DFT results

LaRuGeF [P4/nmm]
functional: r2SCAN
4s-projected electron count per Ge site in the occupied bands: 1.3
occupied Ge 4s band center relative to the Fermi level: -8.95 eV
4p-projected electron count per Ge site in the occupied bands: 2.8
occupied Ge 4p band center relative to the Fermi level: -2.92 eV
2p-projected electron count per F site in the occupied bands: 5.5
occupied F 2p band center relative to the Fermi level: -7.39 eV

monoclinic Pd1 Se3 Si1 [C2/m, no. 12]
functional: r²SCAN+rVV10
4d-projected electron count per Pd site in the occupied bands: 9.0
occupied Pd 4d band centre relative to the VBM: -2.24 eV
3p-projected electron count per Si site in the occupied bands: 2.3
4p-projected electron count per Se site in the occupied bands: 4.4
occupied Se 4p band centre relative to the VBM: -2.88 eV

cubic Cu4 Ga1 Sc1 [F4̄3m, no. 216]
functional: r2SCAN
3d-projected electron count per Sc site in the occupied bands: 1.9
occupied Sc 3d band center relative to the Fermi level: -2.66 eV
3d-projected electron count per Cu site in the occupied bands: 9.7
occupied Cu 3d band center relative to the Fermi level: -3.32 eV
4s-projected electron count per Ga site in the occupied bands: 1.3
occupied Ga 4s band center relative to the Fermi level: -6.75 eV

monoclinic Bi1 Te1 Zr3 [P2₁/m, no. 11]
functional: r²SCAN+rVV10
5s-projected electron count per Te site in the occupied bands: 1.7
occupied Te 5s band center relative to the Fermi level: -12.25 eV
5p-projected electron count per Te site in the occupied bands: 4.3
occupied Te 5p band center relative to the Fermi level: -4.01 eV

Nb4MnPt5 [P4/mmm]
functional: r2SCAN
4d-projected electron count per Nb site in the occupied bands: 4.2
occupied Nb 4d band center relative to the Fermi level: -2.64 eV
3d-projected electron count per Mn site in the occupied bands: 5.5
occupied Mn 3d band center relative to the Fermi level: -3.39 eV
5d-projected electron count per Pt site in the occupied bands: 8.9
occupied Pt 5d band center relative to the Fermi level: -4.17 eV

orthorhombic As2 Ba2 Bi1 [Immm, no. 71]
functional: r²SCAN+rVV10
4s-projected electron count per As site in the occupied bands: 1.8
occupied As 4s band center relative to the Fermi level: -10.31 eV
4p-projected electron count per As site in the occupied bands: 4.1
occupied As 4p band center relative to the Fermi level: -2.42 eV

orthorhombic Co2 O8 Os1 Pa1 [Cmmm, no. 65]
functional: r²SCAN+U
3d-projected electron count per Co site in the occupied bands: 7.1
occupied Co 3d band centre relative to the VBM: -3.31 eV
6d-projected electron count per Pa site in the occupied bands: 1.5
occupied Pa 6d band centre relative to the VBM: -4.51 eV
5f-projected electron count per Pa site in the occupied bands: 1.6
occupied Pa 5f band centre relative to the VBM: -2.61 eV

triclinic copper nickel tin sulfide (Cu₂NiSnS₄) [P1, no. 1]
functional: r2SCAN
5p-projected electron count per Sn site in the occupied bands: 2.0
3p-projected electron count per S site in the occupied bands: 4.8
occupied S 3p band center relative to the Fermi level: -4.38 eV

monoclinic N1 Pt1 Sr6 [C2/m, no. 12]
functional: r²SCAN+rVV10
5d-projected electron count per Pt site in the occupied bands: 9.6
occupied Pt 5d band center relative to the Fermi level: -3.01 eV
2p-projected electron count per N site in the occupied bands: 4.9
occupied N 2p band center relative to the Fermi level: -2.11 eV

tetragonal Ag1 Pt2 W1 [P4/mmm, no. 123]
functional: r2SCAN
5d-projected electron count per W site in the occupied bands: 4.9
occupied W 5d band center relative to the Fermi level: -3.46 eV
5d-projected electron count per Pt site in the occupied bands: 8.9
occupied Pt 5d band center relative to the Fermi level: -3.85 eV
4d-projected electron count per Ag site in the occupied bands: 9.8
occupied Ag 4d band center relative to the Fermi level: -4.42 eV

TiCuAuGa [F-43m]
functional: r2SCAN
3d-projected electron count per Ti site in the occupied bands: 3.0
occupied Ti 3d band center relative to the Fermi level: -2.26 eV
3d-projected electron count per Cu site in the occupied bands: 9.7
occupied Cu 3d band center relative to the Fermi level: -3.23 eV
5d-projected electron count per Au site in the occupied bands: 9.5
occupied Au 5d band center relative to the Fermi level: -5.75 eV

hexagonal zinc sulfide (ZnS) [P6₃mc, no. 186]
functional: r2SCAN
3d-projected electron count per Zn site in the occupied bands: 10
occupied Zn 3d band centre relative to the VBM: -6.13 eV
3p-projected electron count per S site in the occupied bands: 5.2
occupied S 3p band centre relative to the VBM: -2.62 eV